Simulation summary

According to r2SCAN with HSE06 band edges, substitutional potassium on the barium site (KBa) in double perovskite Ba2ZnMoO6 has a ZPL energy for electron capture by the 0 charge state of 2.94 eV, an E_rel (e⁻ capture at q = 0) of 1.20 eV, an average phonon energy for electron capture in charge state 0 of 45 meV, a lower bound on the Huang–Rhys factor S for electron capture in charge state 0 of 26.4, a classical energy barrier to non-radiative electron capture by the defect in charge state 0 of 0.63 eV and a luminescence band maximum for radiative capture of an electron by the defect with charge 0 of 1.74 eV. According to r2SCAN with HSE06 band edges, substitutional fluorine on the oxygen site (FO) in monoclinic Bi10O12(SeO4)3 in No. 5 (4c position, (x, y, z) = (0.22, 0.28, 0.31), μ_i fixed by equilibrium with the crystal's decomposition products) has an E_form at the VBM (q = +1) of -1.39 eV, an E_form at the VBM (q = 0) of 1.19 eV and an E_form at the VBM (q = -1) of 2.19 eV. At the r2SCAN with HSE06 band edges level, Co on Pd's site in PdSeO4 in C2/c (in equilibrium with the phases into which the crystal would decompose) shows an E_form at the VBM (q = +1) of 0.94 eV, an E_form at the VBM (q = 0) of 0.62 eV and an E_form at the VBM (q = -2) of 6.68 eV. According to DFT-HSE06, a tetragonal Zn3BeS4(110) slab in No. 121 (S-terminated, with 2 Zn beneath, from the bulk band edges) has an ionization potential of 6.8 eV. According to DFT-HSE06, hydrogen in an interstitial position (H_i) in rhombohedral P2TeS6 in No. 146 has a (1+/1−) transition level above the valence band of 1.20 eV and a (1+/1−) transition level below the conduction band of 0.79 eV. At the DFT-r2SCAN level, Sn on Ge's site next to interstitial F in diamond-cubic Ge in Fd-3m shows a (1+/1−) transition level above the valence band of -0.14 eV. According to r2SCAN+rVV10 with HSE06 band edges, a vacancy on the sodium sublattice (VNa) in rhombohedral NaDySe2 in No. 166 (remark: further charges may be stable; 4f levels left out) has a (0/1−) acceptor level above the valence band of 0.06 eV and a (0/1−) acceptor level below the conduction band of 2.56 eV. According to DFT-HSE06, the scandium self-interstitial (Sc_i) in hexagonal scandium oxysulphide (Sc2O2S) in No. 194 has a (3+/2+) triple donor level above the valence band of 2.16 eV, a (3+/2+) triple donor level below the conduction band of 1.03 eV, a (2+/1+) double donor level above the valence band of 2.19 eV, a (2+/1+) double donor level below the conduction band of 1.00 eV, a (1+/0) donor level above the valence band of 2.99 eV and a (1+/0) donor level below the conduction band of 0.19 eV.